the reactant complex (RC) for the ligand-exchange reaction VOCl$_3$ + AlH(CH$_3$)$_2$ → VH(O)Cl$_2$ + Al(CH$_3$)$_2$Cl in the gas phase (S = 0) was studied in ωB97X-D3(BJ), where its Al-Cl internuclear distance for the bond formed in going from reactants to products equals 3.57 Å and its Mayer bond order of the Al–Cl bond formed in the reaction equals 0.00.

the post-reaction complex of the ligand exchange Ta(CH$_3$)Cl$_4$ + Al(CH$_3$)$_3$ → Ta(CH$_3$)$_2$Cl$_3$ + Al(CH$_3$)$_2$Cl in the gas phase (S = 0) was studied in ωB97X-D3(BJ), where its Al-Cl internuclear distance for the bond formed in going from reactants to products equals 2.25 Å and its Mayer bond order of the Al–Cl bond formed in the reaction equals 0.70.

Within ωB97X-D3(BJ), the reactant complex (RC) for the ligand-exchange reaction TaH$_2$Cl$_3$ + AlH$_3$ → TaH$_3$Cl$_2$ + AlH$_2$Cl in the gas phase (S = 0) is found to have an Al-Cl internuclear distance for the bond formed in going from reactants to products of 3.50 Å and a Mayer bond order of the Al–Cl bond formed in the reaction of 0.00.

an intermediate in the gas-phase ligand-exchange reaction W(CH$_3$)Cl$_4$ + Al(CH$_3$)$_3$ → W(CH$_3$)$_2$Cl$_3$ + Al(CH$_3$)$_2$Cl (doublet, old and new bonds both present) was studied in ωB97X-D3(BJ), where its Al-Cl internuclear distance for the bond formed in going from reactants to products equals 2.18 Å and its Mayer bond order of the Al–Cl bond formed in the reaction equals 0.83.